crystal, space group, system, method, remark, result
fluorite EuF2, -, -, DFT-HSE06, the magnetic order is undecided, maximum on-site magnetic moment 6.82 Bohr magnetons; volume magnetization μ0M 0.00 T; energy gain of the FM state over the most stable alternative spin configuration -1 meV per magnetic atom
BaCu2Te2, Pnma, -, r2SCAN+rVV10, -, bulk elastic modulus 55 GPa
AcNbO4, I4_1/a, niobium-site zirconium, "r2SCAN, against HSE06's band edges", -, "acceptor energy level EA measured from the top of the valence band 1.34 eV; trap depth of the deepest defect level, relative to the nearest band edge 1.34 eV"
Lu15MgTi7SbO40, P1, compare: mixture, RPBE, -, volume V from the Hammer–Hansen–Nørskov functional (RPBE) 14.74 Å3/atom; RPBE formation energy -3.044 eV atom⁻¹
TmCuZn2O4, P-3m1, -, DFT-HSE06, 4f levels left out, computed electronic band gap 2.9 eV
KLa4Pd15, P4/mmm, -, DFT-r2SCAN, -, calculated density 9.85 g/cm^3; decomposition energy ΔEd (compound minus competing phases) 79 meV per atom; cohesive energy of the solid 4.50 eV atom⁻¹; DOS at the Fermi level 0.37 per eV per atom
(111)-oriented Fe3Co4Ni16B6 surface, F-43m, -, DFT-r2SCAN, "on the Ni side of (111), O next to Fe, H to Co and Fe", DFT-r2SCAN reaction barrier for H2O dissociation starting from the free molecule and clean surface 0.15 eV; dissociation barrier of adsorbed H2O (r2SCAN) 0.99 eV; ETS for H2O dissociation in r2SCAN 0.15 eV
Ce2Rh2O7, Fd-3m, -, DFT-HSE06, -, computed direct band gap 1.69 eV
Ge10Si3O26, P4_2/mnm, -, DFT-r2SCAN, -, formation enthalpy -2.0 eV atom⁻¹
Mo5ReAsTe7, P1, -, DFT-r2SCAN, -, modulus of rigidity 18 GPa; Young's modulus E 46 GPa
LiZn2BS4, Pnma, -, DFT-HSE06, -, computed electronic band gap 4.0 eV
WMn2B4, Immm, -, DFT-PBEsol, -, calculated density 9.59 g/cm^3; decomposition energy ΔEd (compound minus competing phases) 15 meV per atom; DOS at the Fermi level 0.32 per eV per atom
U2CuAu3, Fmmm, neutral copper vacancy, DFT-r2SCAN, -, ΔM_tot per vacancy 0.47 Bohr magnetons
Tl4UO5, I4/m, -, DFT-r2SCAN, -, magnetic moment per atom 0.0 μB/atom
NaSr2YOs4Si4, P4/mmm, -, DFT-r2SCAN, -, volume per atom 22 Å3/atom
W8Fe2Al, I4/mmm, -, DFT-r2SCAN, -, formation enthalpy 0.0 eV atom⁻¹